Calculated properties

At the r²SCAN+SOC level, p-type transport in B1 La3 N2 O3 (space group Pnma) shows a Seebeck coefficient at 900 K (doping 1e+18 per cm³) of 716 μV/K, a Seebeck coefficient at 900 K (doping 1e+19 per cm³) of 519 μV/K, a Seebeck coefficient at 900 K (doping 1e+20 per cm³) of 323 μV/K and a Seebeck coefficient at 900 K (doping 1e+21 per cm³) of 140 μV/K.

According to HSE06+SOC, p-type transport in O4 Rb1 Re1 (space group I4$_1$/a) (remark: The holes are so heavy that they may hop rather than move in bands, which the calculation assumes) has a Seebeck coefficient at 900 K (doping 1e+18 per cm³) of 904 μV/K, a Seebeck coefficient at 900 K (doping 1e+19 per cm³) of 706 μV/K, a Seebeck coefficient at 900 K (doping 1e+20 per cm³) of 507 μV/K and a Seebeck coefficient at 900 K (doping 1e+21 per cm³) of 309 μV/K.

At the HSE06+SOC level, p-type transport in Ba1 Ga4 O7 (space group C2/c) shows a Seebeck coefficient at 900 K (doping 1e+18 per cm³) of 732 μV/K, a Seebeck coefficient at 900 K (doping 1e+19 per cm³) of 533 μV/K, a Seebeck coefficient at 900 K (doping 1e+20 per cm³) of 333 μV/K and a Seebeck coefficient at 900 K (doping 1e+21 per cm³) of 122 μV/K.

At the HSE06+SOC level, electrons in orthorhombic BaSi2 (space group Pnma) shows a Seebeck coefficient at 900 K (doping 1e+18 per cm³) of -722 μV/K, a Seebeck coefficient at 900 K (doping 1e+19 per cm³) of -535 μV/K, a Seebeck coefficient at 900 K (doping 1e+20 per cm³) of -340 μV/K and a Seebeck coefficient at 900 K (doping 1e+21 per cm³) of -158 μV/K.

At the r²SCAN+SOC level, free carriers (electrons) in La1 O3 Rh1 (space group Pnma) (remark: The undoped crystal's own electrons and holes change the coefficient by 10 μV/K or more up to 10¹⁸ per cm³ at 600 K and up to 10¹⁹ at 900 K, and the second set's often at heavier doping and lower temperature too. Those values hang on the gap, and on giving electrons and holes the same relaxation time. r2SCAN usually makes a gap too narrow. HSE06 gives these bands a gap of 2.12 eV) shows a Seebeck coefficient at 900 K (doping 1e+18 per cm³) of -286 μV/K, a Seebeck coefficient at 900 K (doping 1e+19 per cm³) of -512 μV/K, a Seebeck coefficient at 900 K (doping 1e+20 per cm³) of -450 μV/K and a Seebeck coefficient at 900 K (doping 1e+21 per cm³) of -255 μV/K.

According to r²SCAN+SOC, free carriers (electrons) in Ag2 As1 Ba2 P1 (space group P$\bar{6}$m2) (remark: The undoped crystal's own electrons and holes change the coefficient by 10 μV/K or more up to 10¹⁹ per cm³ at 600 K and up to 10¹⁹ at 900 K, and the second set's often at heavier doping and lower temperature too. Those values, of which some even have their sign reversed, hang on the gap, and on giving electrons and holes the same relaxation time. r2SCAN usually makes a gap too narrow. HSE06 gives these bands a gap of 0.74 eV) has a Seebeck coefficient at 900 K (doping 1e+18 per cm³) of 81 μV/K, a Seebeck coefficient at 900 K (doping 1e+19 per cm³) of -172 μV/K, a Seebeck coefficient at 900 K (doping 1e+20 per cm³) of -335 μV/K and a Seebeck coefficient at 900 K (doping 1e+21 per cm³) of -165 μV/K.

According to r²SCAN+SOC, free carriers (electrons) in cubic CdF$_2$ has a Seebeck coefficient at 900 K (doping 1e+18 per cm³) of -521 μV/K, a Seebeck coefficient at 900 K (doping 1e+19 per cm³) of -324 μV/K and a Seebeck coefficient at 900 K (doping 1e+20 per cm³) of -145 μV/K.

According to r²SCAN+SOC, free carriers (electrons) in Ge1 O4 Sr2 (space group Fddd) has a Seebeck coefficient at 900 K (doping 1e+18 per cm³) of -523 μV/K, a Seebeck coefficient at 900 K (doping 1e+19 per cm³) of -326 μV/K and a Seebeck coefficient at 900 K (doping 1e+20 per cm³) of -147 μV/K.

At the HSE06+SOC level, holes in RuAsP (space group Pmn21) shows a Seebeck coefficient at 900 K (doping 1e+18 per cm³) of 548 μV/K, a Seebeck coefficient at 900 K (doping 1e+19 per cm³) of 545 μV/K, a Seebeck coefficient at 900 K (doping 1e+20 per cm³) of 353 μV/K and a Seebeck coefficient at 900 K (doping 1e+21 per cm³) of 172 μV/K.

At the r²SCAN+SOC level, free carriers (electrons) in N3 Sr2 Ta1 (space group Cmc2$_1$) shows a Seebeck coefficient at 900 K (doping 1e+18 per cm³) of -595 μV/K, a Seebeck coefficient at 900 K (doping 1e+19 per cm³) of -399 μV/K, a Seebeck coefficient at 900 K (doping 1e+20 per cm³) of -222 μV/K and a Seebeck coefficient at 900 K (doping 1e+21 per cm³) of -122 μV/K.

At the r²SCAN+SOC level, p-type transport in Ca2 O6 Sn1 Zr1 (space group R3) (remark: The holes are so heavy that they may hop rather than move in bands, which the calculation assumes) shows a Seebeck coefficient at 900 K (doping 1e+18 per cm³) of 923 μV/K, a Seebeck coefficient at 900 K (doping 1e+19 per cm³) of 725 μV/K, a Seebeck coefficient at 900 K (doping 1e+20 per cm³) of 527 μV/K and a Seebeck coefficient at 900 K (doping 1e+21 per cm³) of 329 μV/K.

According to HSE06+SOC, free carriers (electrons) in S1 Se2 Sr3 (space group Immm) has a Seebeck coefficient at 900 K (doping 1e+18 per cm³) of -630 μV/K, a Seebeck coefficient at 900 K (doping 1e+19 per cm³) of -433 μV/K, a Seebeck coefficient at 900 K (doping 1e+20 per cm³) of -240 μV/K and a Seebeck coefficient at 900 K (doping 1e+21 per cm³) of -84 μV/K.

At the r²SCAN+SOC level, free carriers (electrons) in K1 O12 P1 S2 Sb2 (space group P$\bar{1}$) shows a Seebeck coefficient at 900 K (doping 1e+18 per cm³) of -725 μV/K, a Seebeck coefficient at 900 K (doping 1e+19 per cm³) of -527 μV/K, a Seebeck coefficient at 900 K (doping 1e+20 per cm³) of -329 μV/K and a Seebeck coefficient at 900 K (doping 1e+21 per cm³) of -134 μV/K.

At the HSE06+SOC level, free carriers (electrons) in Hf1 S3 (space group P2$_1$/m) shows a Seebeck coefficient at 900 K (doping 1e+18 per cm³) of -631 μV/K, a Seebeck coefficient at 900 K (doping 1e+19 per cm³) of -432 μV/K, a Seebeck coefficient at 900 K (doping 1e+20 per cm³) of -237 μV/K and a Seebeck coefficient at 900 K (doping 1e+21 per cm³) of -93 μV/K.

At the HSE06+SOC level, p-type transport in As1 Bi3 Se3 (space group P2$_1$/m) shows a Seebeck coefficient at 900 K (doping 1e+18 per cm³) of -47 μV/K, a Seebeck coefficient at 900 K (doping 1e+19 per cm³) of -20 μV/K, a Seebeck coefficient at 900 K (doping 1e+20 per cm³) of 140 μV/K and a Seebeck coefficient at 900 K (doping 1e+21 per cm³) of 108 μV/K.

According to r²SCAN+SOC, p-type transport in O1 S1 Zn2 (space group I$\bar{4}$2d) has a Seebeck coefficient at 900 K (doping 1e+18 per cm³) of 782 μV/K, a Seebeck coefficient at 900 K (doping 1e+19 per cm³) of 584 μV/K, a Seebeck coefficient at 900 K (doping 1e+20 per cm³) of 389 μV/K and a Seebeck coefficient at 900 K (doping 1e+21 per cm³) of 213 μV/K.

According to r²SCAN+SOC, p-type transport in As4 Ca3 Cu2 Zn2 (space group P$\bar{3}$m1) (remark: The undoped crystal's own electrons and holes change the coefficient by 10 μV/K or more up to 10¹⁸ per cm³ at 300 K, up to 10¹⁹ at 600 K and up to 10²⁰ at 900 K, and the second set's often at heavier doping and lower temperature too. Those values hang on the gap, and on giving electrons and holes the same relaxation time. r2SCAN usually makes a gap too narrow. HSE06 gives these bands a gap of 0.61 eV) has a Seebeck coefficient at 900 K (doping 1e+18 per cm³) of 32 μV/K, a Seebeck coefficient at 900 K (doping 1e+19 per cm³) of 75 μV/K and a Seebeck coefficient at 900 K (doping 1e+20 per cm³) of 140 μV/K.

According to r²SCAN+SOC, electrons in Cu2HgSnSe3S (space group Cm) (remark: The undoped crystal's own electrons and holes change the coefficient by 10 μV/K or more up to 10¹⁸ per cm³ at 300 K, up to 10¹⁹ at 600 K and up to 10²⁰ at 900 K, and the second set's often at heavier doping and lower temperature too. Those values hang on the gap, and on giving electrons and holes the same relaxation time. r2SCAN can close a real gap. HSE06 gives these bands a gap of 0.40 eV) has a Seebeck coefficient at 900 K (doping 1e+18 per cm³) of -66 μV/K, a Seebeck coefficient at 900 K (doping 1e+19 per cm³) of -83 μV/K and a Seebeck coefficient at 900 K (doping 1e+20 per cm³) of -128 μV/K.

According to r²SCAN+SOC, free carriers (electrons) in H2 O2 P1 Rb1 (space group Pnma) has a Seebeck coefficient at 900 K (doping 1e+18 per cm³) of -729 μV/K, a Seebeck coefficient at 900 K (doping 1e+19 per cm³) of -530 μV/K, a Seebeck coefficient at 900 K (doping 1e+20 per cm³) of -333 μV/K and a Seebeck coefficient at 900 K (doping 1e+21 per cm³) of -147 μV/K.

At the r²SCAN+SOC level, electrons in CoSbP (space group P21/c) (remark: The undoped crystal's own electrons and holes change the coefficient by 10 μV/K or more up to 10¹⁸ per cm³ at 300 K, up to 10²⁰ at 600 K and up to 10²⁰ at 900 K, and the second set's often at heavier doping and lower temperature too. Those values, of which some even have their sign reversed, hang on the gap, and on giving electrons and holes the same relaxation time. r2SCAN usually makes a gap too narrow. HSE06 gives these bands a gap of 0.28 eV) shows a Seebeck coefficient at 900 K (doping 1e+18 per cm³) of 58 μV/K, a Seebeck coefficient at 900 K (doping 1e+19 per cm³) of 38 μV/K, a Seebeck coefficient at 900 K (doping 1e+20 per cm³) of -146 μV/K and a Seebeck coefficient at 900 K (doping 1e+21 per cm³) of -189 μV/K.

At the HSE06+SOC level, p-type transport in La3 O6 Y1 (space group R$\bar{3}$) (remark: The holes are so heavy that they may hop rather than move in bands, which the calculation assumes) shows a Seebeck coefficient at 900 K (doping 1e+18 per cm³) of 869 μV/K, a Seebeck coefficient at 900 K (doping 1e+19 per cm³) of 671 μV/K, a Seebeck coefficient at 900 K (doping 1e+20 per cm³) of 472 μV/K and a Seebeck coefficient at 900 K (doping 1e+21 per cm³) of 274 μV/K.

At the r²SCAN+SOC level, holes in BiSbO3 (space group Pnnm) shows a Seebeck coefficient at 900 K (doping 1e+18 per cm³) of 830 μV/K, a Seebeck coefficient at 900 K (doping 1e+19 per cm³) of 632 μV/K, a Seebeck coefficient at 900 K (doping 1e+20 per cm³) of 434 μV/K and a Seebeck coefficient at 900 K (doping 1e+21 per cm³) of 238 μV/K.

According to HSE06+SOC, electrons in Ba3Te4O11 (space group P-1) has a Seebeck coefficient at 900 K (doping 1e+18 per cm³) of -696 μV/K, a Seebeck coefficient at 900 K (doping 1e+19 per cm³) of -498 μV/K, a Seebeck coefficient at 900 K (doping 1e+20 per cm³) of -299 μV/K and a Seebeck coefficient at 900 K (doping 1e+21 per cm³) of -97 μV/K.

At the HSE06+SOC level, free carriers (electrons) in Se1 Si1 (space group Cmc2$_1$) shows a Seebeck coefficient at 900 K (doping 1e+18 per cm³) of -572 μV/K, a Seebeck coefficient at 900 K (doping 1e+19 per cm³) of -401 μV/K, a Seebeck coefficient at 900 K (doping 1e+20 per cm³) of -212 μV/K and a Seebeck coefficient at 900 K (doping 1e+21 per cm³) of -78 μV/K.